Calculated properties

GGA-PBEsol run on ordered Zr2.5Ti0.5Pt2Ni (Pm) finished: density of states within about 0.4 eV of the Fermi energy = 0.792 states/eV per atom
r²SCAN run on ordered In2Te0.25Se0.25S0.5 (Cm) finished: density of states within about 0.4 eV of the Fermi energy = 0.262 states/eV per atom, excess enthalpy over a mechanical mixture of C2/m In4TeS and C2/m In4SeS = 2.822 meV atom⁻¹
HSE run on ordered CaIn0.5Ga0.5N (P4mm) finished: density of states within about 0.4 eV of the Fermi energy = 0.081 states/eV per atom
HISS run on Sc4GeCBi (P21/m) finished: density of states within about 0.4 eV of the Fermi energy = 0.511 states/eV per atom
r²SCAN run on Y2Pd3RhGe4 (P-4m2), neutral Pd vacancy (5-fold site), periodic cell with 40 atoms finished: density of states within about 0.4 eV of the Fermi energy = 0.478 states/eV per atom
HSE run on Cu2GeS3 (Imm2), As dopant on a S site (next to 3 Cu and 1 Ge), 1/15 substitution finished: density of states within about 0.4 eV of the Fermi energy = 0.105 states/eV per atom
r2SCAN+rVV10 run on Zr4GaGe7 (C2), Zn dopant on a Ga site, 1/4 substitution finished: density of states within about 0.4 eV of the Fermi energy = 0.230 states/eV per atom
HSE run on HfZrMoRh (P4mm), Ag dopant on a Rh site, 1/8 substitution finished: density of states within about 0.4 eV of the Fermi energy = 0.600 states/eV per atom
HSE run on TaW6Mo (P4/mmm), Hf dopant on a Ta site, 1/4 substitution finished: density of states within about 0.4 eV of the Fermi energy = 0.312 states/eV per atom
HSEsol run on LaTiGe3 (P63/mmc), Y dopant on a La site, 1/6 substitution finished: density of states within about 0.4 eV of the Fermi energy = 0.216 states/eV per atom
r²SCAN run on Cu2ZnSnSe3Te (Cm) finished: density of states within about 0.4 eV of the Fermi energy = 0.124 states/eV per atom
DFT-LDA run on Ba2IrGaN (P4/mmm), Sr dopant on a Ba site, 1/12 substitution finished: density of states within about 0.4 eV of the Fermi energy = 0.584 states/eV per atom